[DFT-r2SCAN] tetragonal TaAgAu4 in P4/mmm: C_abs/V of a small sphere in water (400–700 nm) = 21 μm²/μm³, C_abs/V of a small sphere in water (700–1350 nm) = 3.2 μm²/μm³
[DFT-r2SCAN] cubic Li3NpN3 in Pm-3m, Np-237 Moessbauer spectrometry: isomer shift (IS) at the Np site relative to NpAl2 = -54 mm/s, eQV_zz(Np) = 0.00 mm/s
[DFT-r2SCAN] orthorhombic CdHf2TeO8 in Cmmm: main component Vzz of the EFG tensor at Cd = 13.3 ×10²¹ V/m², Cd-site field-gradient asymmetry parameter = 0.72, main component Vzz of the EFG tensor at Hf = 16.9 ×10²¹ V/m², Hf-site field-gradient asymmetry parameter = 0.44, magnitude of the Hf quadrupole coupling constant = 1379 MHz, frequency of the uppermost Hf NQR line = 290 MHz
[DFT-r2SCAN] tetragonal La5Ag4Zn in P4/mmm: unscreened free-electron (Drude) plasma energy = 4.10 eV, lowest of the three principal unscreened plasma energies = 3.35 eV, energy of the lowest-lying plasmon = 11.18 eV, plasmonic FOM (−Re ε/Im ε) at 633 nm = 0.30, solar absorptance αs (opaque) = 40 %, visible transmittance T_vis at a film thickness of 10 nm = 32 %
[DFT-r2SCAN] tetragonal LaNi2GaSb in P4/nmm: total DOS at the Fermi energy calculated with SOC = 0.54 per eV per atom
[r2SCAN+U] tetragonal Sr2NiF6 in P4_2/mnm: effective valence band density of states (300 K) = 1.8e+21 per cm³, separation of the two highest valence bands in the VBM spin channel = 0.00 eV, energy separation between the spin-up and spin-down valence-band maxima = 0.26 eV
[r2SCAN+rVV10] monoclinic Y4Sb2PS in P2/m, Sb-121 Moessbauer spectrometry: mean IS (vs. InSb) = 1.55 mm/s
[r2SCAN with spin–orbit coupling] rhombohedral Cd2Ga3CrO8 in R-3m: orbital moment μL of Cr for spins parallel to the c axis = -0.022 μB, local orbital moment on Cr for spin quantisation along the a axis = -0.026 μB